Computed values

Formula  System  Method  Remark  Result
bare Ru(0001)  reaction [C2H5O]* + Ru(tmm)(CO)3 → [C2H5O]Ru(tmm)(CO)2* + CO (Ru(tmm)(CO)3 = tricarbonyl(trimethylenemethane)ruthenium) at a full inhibitor layer of ethanol (bound by EtOH → C2H5O* + ½ H2; 5.7 per nm²), 1.57 nm² cell, gas at 10 Pa  transition-state theory on r2SCAN+rVV10  not checked against measurements; from a constrained structure, not a true saddle; the final products' energy is unknown; with estimated vibrations  log10 of the net turnover frequency in s⁻¹ at 150 °C, neglecting competing reactions -40.8; log10 of the net turnover frequency in s⁻¹ at 250 °C, neglecting competing reactions -33.3; log10 of the net turnover frequency in s⁻¹ at 350 °C, neglecting competing reactions -28.1
NH2/NH-terminated amorphous Si3N4 (4.3 NH2/nm², 4.3 NH/nm²)  reaction N-H* + MoO2(acac)2 → N-MoO2(acac)* + Hacac (MoO2(acac)2 = bis(acetylacetonato)dioxomolybdenum) at a full inhibitor layer of acetic acid (bound by AcOH + NH2* → C2H3O2* + NH3; 4.3 per nm²), 1.16 nm² cell, gas at 10 Pa  transition-state theory on optB88-vdW//r2SCAN+rVV10  not checked against measurements; an unconfirmed saddle; its edge-sharing tetrahedra may be unusually reactive; one patch of a glass that a learned potential made; the slab has a lower form; with estimated vibrations  log10 of the net turnover frequency in s⁻¹ at 150 °C, neglecting competing reactions -12.8; log10 of the net turnover frequency in s⁻¹ at 250 °C, neglecting competing reactions -11.1; log10 of the net turnover frequency in s⁻¹ at 350 °C, neglecting competing reactions -10.0
a-HfO2 with a surface OH coverage of 6.7 per nm²  reaction O-H* + MoCl5 → O-MoCl4* + HCl at a full inhibitor layer of butanethiol (bound by BuSH + OH* → C4H9S* + H2O; 3.3 per nm²), less one molecule per cell,, 1.19 nm² cell, gas at 10 Pa  transition-state theory on r2SCAN+rVV10  not checked against measurements; one patch of a glass that a learned potential made; with estimated vibrations  log10 of the net turnover frequency in s⁻¹ at 250 °C, neglecting competing reactions 4.1; log10 of the net turnover frequency in s⁻¹ at 400 °C, neglecting competing reactions 4.1; log10 of the net turnover frequency in s⁻¹ at 550 °C, neglecting competing reactions 4.0
bare tungsten(110)  reaction MoO2Cl2 → MoOCl2* + O* at a full inhibitor layer of acetic acid (bound by AcOH → C2H3O2* + ½ H2; 7.4 per nm²), 1.48 nm² cell, gas at 10 Pa  transition-state theory on rev-vdW-DF2//r2SCAN+rVV10  not checked against measurements; from a constrained structure, not a true saddle; the adsorbed precursor is ionized, so this holds only at about one per cell; the inhibitors move aside, over an unknown barrier; the product can fall back, so it assumes a further step that takes 1 s; the top may be a constrained point on the way into the layer; with estimated vibrations  log10 of the net turnover frequency in s⁻¹ at 250 °C, neglecting competing reactions -24.3; log10 of the net turnover frequency in s⁻¹ at 400 °C, neglecting competing reactions -22.1; log10 of the net turnover frequency in s⁻¹ at 550 °C, neglecting competing reactions -20.6
a-Al2O3 with a surface OH coverage of 7.2 per nm²  reaction O-H* + CoCp2 → O-Co(C5H5)* + CpH (CoCp2 = bis(cyclopentadienyl)cobalt), 1.11 nm² cell, gas at 10 Pa  transition-state theory on r2SCAN+rVV10  this method missed its lab check on sticking probabilities; a spin crossing wasn't calculated; its electronic state is in doubt; one patch of a glass that a learned potential made; the slab has a lower form  log10 of the net turnover frequency in s⁻¹ at 150 °C, neglecting competing reactions -6.4; log10 of the net turnover frequency in s⁻¹ at 250 °C, neglecting competing reactions -4.8; log10 of the net turnover frequency in s⁻¹ at 350 °C, neglecting competing reactions -3.9; log10 of the net turnover frequency in s⁻¹ at 450 °C, neglecting competing reactions -3.4
a-TiO2 with a surface OH coverage of 4.1 per nm²  reaction Ru(tmm)(CO)3 → Ru(tmm)(CO)2* + CO (Ru(tmm)(CO)3 = tricarbonyl(trimethylenemethane)ruthenium) at a full inhibitor layer of (dimethylamino)trimethylsilane (bound by SiMe3(NMe2) + H* → SiC3H9* + C2H7N; 3.4 per nm²), less one molecule per cell,, 1.46 nm² cell, gas at 10 Pa  transition-state theory on ωB97M-V//r2SCAN+rVV10  not checked against measurements; one patch of a glass that a learned potential made; with estimated vibrations  log10 of the net turnover frequency in s⁻¹ at 150 °C, neglecting competing reactions -13.7; log10 of the net turnover frequency in s⁻¹ at 250 °C, neglecting competing reactions -11.2; log10 of the net turnover frequency in s⁻¹ at 350 °C, neglecting competing reactions -9.6
a-SiO2 with a surface OH coverage of 4.1 per nm²  reaction O-[C4H12NSi]* + Ru(EtCp)2 → O-Ru(EtCp)* + [C4H12NSi]EtCp (Ru(EtCp)2 = bis(ethylcyclopentadienyl)ruthenium) at a full inhibitor layer of bis(dimethylamino)dimethylsilane (bound by SiMe2(NMe2)2 + H* → SiC4H12N* + C2H7N; 2.1 per nm²), 1.45 nm² cell, gas at 10 Pa  transition-state theory on ωB97M-V//r2SCAN+rVV10  not checked against measurements; from a constrained structure, not a true saddle; one patch of a glass that a learned potential made; the final products' energy is unknown; the slab has a lower form; with estimated vibrations  log10 of the net turnover frequency in s⁻¹ at 150 °C, neglecting competing reactions -45.3; log10 of the net turnover frequency in s⁻¹ at 250 °C, neglecting competing reactions -37.3; log10 of the net turnover frequency in s⁻¹ at 350 °C, neglecting competing reactions -31.8
bare Mo(110)  reaction C4H9S* + H2O → BuSH + OH* at a full inhibitor layer of butanethiol (bound by BuSH → C4H9S* + ½ H2; 5.9 per nm²), 1.54 nm² cell, gas at 10 Pa  transition-state theory on r2SCAN+rVV10  this method missed its lab check on layers' densities and losses; a higher saddle may lie on the way; the loss may only thin the layer  log10 of the net turnover frequency in s⁻¹ at 150 °C, neglecting competing reactions -11.8; log10 of the net turnover frequency in s⁻¹ at 250 °C, neglecting competing reactions -8.2; log10 of the net turnover frequency in s⁻¹ at 350 °C, neglecting competing reactions -5.8; log10 of the net turnover frequency in s⁻¹ at 450 °C, neglecting competing reactions -4.1
TiN (100), bare  reaction Mo(PhEt)2 → Mo(PhEt)* + PhEt* (Mo(PhEt)2 = bis(ethylbenzene)molybdenum) at a full inhibitor layer of ethanol (bound by EtOH → C2H5O* + ½ H2; 6.7 per nm²), 1.78 nm² cell, gas at 10 Pa  transition-state theory on r2SCAN+rVV10  not checked against measurements; a structure isn't fully relaxed; a surface atom is drawn up, over an unknown barrier; from a constrained structure, not a true saddle; its electronic state is in doubt; the final products' energy is unknown; with estimated vibrations  log10 of the net turnover frequency in s⁻¹ at 150 °C, neglecting competing reactions -91.4; log10 of the net turnover frequency in s⁻¹ at 250 °C, neglecting competing reactions -74.3; log10 of the net turnover frequency in s⁻¹ at 350 °C, neglecting competing reactions -62.6
bare copper(111)  reaction [I]* + HfCp(NMe2)3 → NMe2* + [I]Hf(C5H5)(NMe2)2 (HfCp(NMe2)3 = (cyclopentadienyl)tris(dimethylamido)hafnium) at a full inhibitor layer of iodoethane (bound by EtI → C2H5* + I*; 2.7 per nm²), 1.48 nm² cell, gas at 10 Pa  transition-state theory on r2SCAN+rVV10  not checked against measurements; from a constrained structure, not a true saddle; with estimated vibrations  log10 of the net turnover frequency in s⁻¹ at 150 °C, neglecting competing reactions -15.6; log10 of the net turnover frequency in s⁻¹ at 250 °C, neglecting competing reactions -13.1; log10 of the net turnover frequency in s⁻¹ at 350 °C, neglecting competing reactions -11.4
bare CoSi2(111), ending in a Si-Co-Si trilayer  reaction MoO2Cl2 → MoOCl2* + O*, 1.10 nm² cell, gas at 10 Pa  transition-state theory on rev-vdW-DF2//r2SCAN+rVV10  this method missed its lab check on sticking probabilities; a higher saddle may lie on the way; other bonds change too; the adsorbed molecule has a nearly broken bond; the product can fall back, so it assumes a further step that takes 1 s; with estimated vibrations  log10 of the net turnover frequency in s⁻¹ at 150 °C, neglecting competing reactions -6.6; log10 of the net turnover frequency in s⁻¹ at 250 °C, neglecting competing reactions -5.4; log10 of the net turnover frequency in s⁻¹ at 350 °C, neglecting competing reactions -4.6; log10 of the net turnover frequency in s⁻¹ at 450 °C, neglecting competing reactions -4.0
hydroxylated monoclinic ZrO2(-111) with 4.5 bridging OH nm⁻²  reaction C4H12NOSi* + H2 → C4H13NOSi + H* at a full inhibitor layer of bis(dimethylamino)dimethylsilane (bound by SiMe2(NMe2)2 + H* → SiC4H12N* + C2H7N; 2.3 per nm²), 1.33 nm² cell, gas at 10 Pa  transition-state theory on HSE06-D3(BJ)//r2SCAN+rVV10  r2SCAN+rVV10 missed its lab check on layers' densities and losses; a higher saddle may lie on the way; other bonds change too; with estimated vibrations  log10 of the net turnover frequency in s⁻¹ at 150 °C, neglecting competing reactions -24.2; log10 of the net turnover frequency in s⁻¹ at 250 °C, neglecting competing reactions -17.8; log10 of the net turnover frequency in s⁻¹ at 350 °C, neglecting competing reactions -13.5; log10 of the net turnover frequency in s⁻¹ at 450 °C, neglecting competing reactions -10.4